Simulation summary

At the r2SCAN ΔSCF on r2SCAN+rVV10 geometries level, a surface N atom (bonded to H and 2 Si, and to Ru of the adsorbate; donating an H bond to N; 2.0 Å below the adsorbate-free surface's top heavy atom) beside intact adsorbed RuO4 on amorphous Si₃N₄ with NH₂ and NH surface densities of 4.3 and 4.3 nm⁻², respectively (θ = 0.86 nm⁻²) (remark: its lab check passed, but had no case like this; one small patch, and a learned potential made the glass; the surface is metastable, as it has a lower form; a bond of the surface opens) shows an EB(N 1s) (adsorbate-free surface E_vac = 0, calibrated to one experimental line) of 401.94 eV, a N 1s binding energy shift relative to the substrate peak of 0.92 eV, a N 1s BE shift from the substrate line (initial-state part only) of 0.96 eV and a final-state contribution to the N 1s core-level shift relative to the substrate peak of -0.04 eV.
According to PBEsol ΔSCF on r2SCAN+rVV10 geometries, an N atom (in C8H25N4Sn; bonded to H, 2 C and Sn) of reacted Sn(NMe2)4 (turned into C8H25N4Sn (with H from the slab, on O)) on non-crystalline SiO₂ carrying 4.1 OH per nm² of surface (θ = 0.69 nm⁻²) (remark: its lab check passed, but had no case like this; one small patch, and a learned potential made the glass; the surface is metastable, as it has a lower form; other products may be lower) has an EB(N 1s) (adsorbate-free surface E_vac = 0, calibrated to one experimental line) of 405.82 eV.